DFT results

BaSrTiRuO6 (F-43m) by PBEsol+SOC (remark: doubtful: it includes the strain energy of another functional's geometry) → ΔH_mix relative to Sr₂TiRuO₆ (Fm3̄m) and Ba₂TiRuO₆ (Fm3̄m) 4.892 meV atom⁻¹